Q: What does r²SCAN+rVV10//rev-vdW-DF2 give for the reaction N2H4* + I* → NH2NH* + HI* on Mo(321) precovered with 5.4 I per nm² (1.11 nm² cell) (remark: the same calculation in rev-vdW-DF2 missed its lab check on clean surfaces' barriers; the layer rearranges into a higher form than its reference, and a lower one may exist; it binds differently on the clean surface)?
A: The transition-state destabilization relative to the clean surface, both energies referenced to the gas (positive = less stable) is 1.58 eV.

Task: estimate the r²SCAN+rVV10 result for tetragonal (P42/nmc) HfO2 with Sc on 12.5% of the cation sites and W on 6.25% of the cation sites (stress-free, one quasi-random Hf26Sc4W2O64 cell) (remark: this method missed its lab check; the tetragonal cell is distorted, and is tetragonal only on average; the atoms moved further after the cell was relaxed, which leaves some stress).
Answer: mean static relative permittivity at constant strain 32.0, minimum principal static dielectric constant (clamped, constant strain) 21.9, intermediate principal value of the clamped static dielectric tensor 36.2 and greatest principal value of the static relative permittivity tensor at zero strain change 38.0

Q: What does rev-vdW-DF2//r²SCAN+rVV10 give for the etch step *Hf + *OH + HF(g) + HF(g) → *Hf-F + HF(g) + H2O(g) (HF turning OH into H2O, with a second HF as the proton's relay) on hydroxylated monoclinic HfO2(001), with 7.6 bridging OH per nm² (1.06 nm² cell) (remark: not checked against measurements; a better way to the gas may need less)?
A: The energy change on desorption of both gaseous products is 1.73 eV.

Q: What does PBEsol give for the C adatom on the (111) surface of Co (Fm$\bar{3}$m) (unreconstructed, with the B step (close-packed, with a triangular microfacet), on the vicinal (332) surface with terraces 11.3 Å wide, one C per 7.3 Å of step, with C at the step, bonded to 1 Co of the terrace, 1 Co of the step's edge and 2 Co of the step's foot) (remark: not checked against measurements)?
A: The energy relative to the most stable terrace site is -0.50 eV.

Task: estimate the LAK with a full core hole on r²SCAN geometries result for an O atom (of a hydroxyl; neighbours Zn at 2.08 Å (which has 4 O), Zn at 2.08 Å (4 O), In at 2.17 Å (6 O); H at 0.987 Å; 0.99 Å from the defect) at interstitial H (charge +1; as a hydroxyl; nearest metals Zn at 2.5 Å, Zn at 2.5 Å, In at 2.6 Å, In at 2.7 Å and In at 2.8 Å) in a-In–Ga–Zn–O with cation ratio In:Ga:Zn = 1:3:2 (remark: such values missed their lab check; a learned potential made the glass).
Answer: change in oxygen K-edge X-ray absorption onset energy from that of the same atom without the defect 2.36 eV and ΔE$_{centroid}$ (O K-edge XAS, relative to the same atom without the defect) 1.02 eV

Task: estimate the PBEsol ΔSCF on HSE06 geometries result for a Si atom (bonded to 1 Cl at 2.14 Å and 3 Si at 2.31 to 2.41 Å; bonded to the added Cl; 1.0 Å into the Si from the interface) at a Si dangling bond (backed by three Si) with added Cl (charge 0; at the interface) in a stack of HfO$_2$/Si(001) (remark: atoms' shifts narrowly missed their lab check; one small model of the interface; the frozen core made Si's shifts 12% too large in test molecules).
Answer: Si 2p binding energy minus its mean over interior atoms of the silicon without the defect 0.62 eV, Si 2p initial-state shift with respect to the average binding energy in the interior of the silicon without the defect 0.48 eV and final-state contribution to the Si 2p core-level shift relative to the mean line inside defect-free Si 0.14 eV

Task: estimate the r²SCAN+rVV10 result for diamond(111), with one H on each top C atom, after replacing 9.1 H per nm² by F (0.88 nm² cell).
Answer: mean Bader charge before modification of surface C bonded to 1 F of the added atoms 0.02 e, avg. Bader partial charge, surface C carrying 1 added F, after modification 0.55 e, mean d(C–C) of intact back bonds, pre-modification, surface C receiving 1 added F 1.532 Å and mean d(C–C) of intact back bonds, post-modification, surface C with 1 added F 1.533 Å

Q: What does HSE06 give for an iridium atom occupying a zirconium lattice site in baddeleyite (O$_2$Zr) (charge 0, spin 1/2, about C1 symmetry, nucleus: O with 3 Zr at 2.08 to 2.15 Å, 2.77 Å from the atom with the most spin)?
A: The smallest-magnitude principal value of the ¹⁷O hyperfine tensor is -10.2 MHz, the ¹⁷O principal hyperfine coupling constant (middle by magnitude) is -10.3 MHz, the oxygen-17 hyperfine interaction tensor eigenvalue farthest from zero is -28.9 MHz and the core-polarisation term of the isotropic ¹⁷O HFCC is 4.85 MHz.

Task: estimate the HISS result for a Si dangling bond (backed by two Si and one O) with added O near the interface of HfSiO4 on Si(001) (0.6 Å into the Si from interface 2, the lower (001) face of Si against HfSiO4) (remark: one site in one model; the site was built around H, so may be tight; a lower structure may be missing; the passivant also bonds to other atoms; includes a wider rearrangement of the stack; not checked against measurements).
Answer: binding energy E$_b$ with respect to a free O atom (E$_F$ at the Si VBM, E$_b$ > 0 if bound) 6.57 eV, energy gained on binding a free oxygen atom when the Fermi level lies at silicon mid-gap 7.76 eV and E$_b$ vs. free O atom (E$_F$ = E$_C$ of Si, positive if bound) 8.46 eV

Task: estimate the rev-vdW-DF2 result for inward diffusion of O at the Al/Ni-terminated NiAl(110) surface (the most weakly bound atom of an adsorbed layer of 5.7 O atoms/nm² (4 per cell), with the others left on the surface, from its most stable site on the surface to that up to 2.15 Å deep) (remark: not checked against measurements; metastable, as a structure with another adatom moved lies lower; the saddle leads to a state with another adatom moved).
Answer: effective barrier for the overall process, ZPE not included 1.80 eV and ΔE$_{ZPE}$ (transition state minus initial state) -0.02 eV

Task: estimate the r2SCAN result for the 10 O atoms (those within 4 Å of the defect) at interstitial H (charge -1; as H on metal; nearest metals Ga at 1.6 Å, In at 2.1 Å, Ga at 3.0 Å, Ga at 3.1 Å and Ga at 3.4 Å) in amorphous ternary oxide containing indium and gallium in a mole ratio of 2 to 1 (remark: not checked against measurements; a learned potential made the glass; usually not the lowest form at this charge; without the cell's charged background, about 0.2 eV higher per unit of positive charge).
Answer: mean initial-state O 1s core-level shift (CLS) in binding energy vs. the same atoms without the defect -0.08 eV

Task: estimate the r²SCAN+rVV10//rev-vdW-DF2 result for SiClI$_3$(ads) on the mixed Mo–Si termination of tetragonal MoSi$_2$(110) (remark: the same calculation in rev-vdW-DF2 missed its lab check).
Answer: E$_{ad}$ (negative = bound) -3.00 eV and reaction energy of formation from gaseous HCl, SiH$_4$, HI and H$_2$ -5.86 eV

Q: What does r²SCAN on HSE06 geometries give for a sodium atom occupying a zinc lattice site complexed with a silver atom occupying a zinc lattice site in wurtzite OZn (P6$_3$mc) (charge 0, spin 1, about Cs symmetry, nucleus: Zn with 4 O at 1.95 to 2.01 Å, 3.25 Å from the atom with the most spin, mean of 2 alike) (remark: the isotropic part lacks core polarization)?
A: The ⁶⁷Zn Fermi contact parameter a is -5.82 MHz and the Zn-67 anisotropic HFCC A$_{dip}$ (A∥ = A$_{iso}$ + 2A_dip) is -0.82 MHz.

Task: estimate the transition-state theory on rev-vdW-DF2//r²SCAN+rVV10 result for the etch step *Ta + *OH + HF(g) + H2O(g) → *Ta-F + H2O(g) + H2O(g) (HF turning OH into H2O, with H2O as the proton's relay) on Ta$_2$O$_5$ (amorphous, OH surface density 4.7/nm²) (at a site with one Ta that starts bonded to O at 1.88, O at 1.89, O at 1.90, O at 1.91 and O at 2.05 Å, 1.27 nm² cell) (remark: not checked against measurements; one patch of a glass that a learned potential made; the products lie above the transition state; the saddle may be that of another motion; the surface is metastable, as it has a lower form).
Answer: base-10 logarithm of the first-order rate constant in s⁻¹ for reaction of the adsorbed reactant at 25 °C 5.2, base-10 logarithm of the first-order rate constant in s⁻¹ for reaction of the adsorbed reactant at 250 °C 8.0 and base-10 logarithm of the first-order rate constant in s⁻¹ for reaction of the adsorbed reactant at 600 °C 9.5

Task: estimate the HSE06 on r²SCAN+rVV10 geometries result for a vacancy of O at the 180° domain wall on (010) in polar orthorhombic (Pca21) Hf0.5Zr0.5O2 (with the tetragonal pattern kept and the polar layers in register, cations ordered in planes that alternate along c, at -2% biaxial strain across the polar axis, charge 0, defect at (0.25, 0.75, 0.25) of the non-polar parent's cell, 3-fold O site, one defect per 53 Å² of wall) (remark: not checked against measurements).
Answer: defect–domain-wall binding energy (positive = attractive) 0.149 eV and magnitude of the defect energy difference between the two domains 0.009 eV

Q: What does G0W0@ωB97X-D3(BJ)//ωB97X-D3(BJ) give for gaseous SiMe3(Me-amd) (name: (N,N'-dimethylacetamidinato)trimethylsilane)?
A: The ionization energy of occupied level 13, counted from the highest, degenerate levels grouped is 16.1 eV, the ionization energy of occupied level 14, counted from the highest, degenerate levels grouped is 16.4 eV and the ionization energy of occupied level 15, counted from the highest, degenerate levels grouped is 18.0 eV.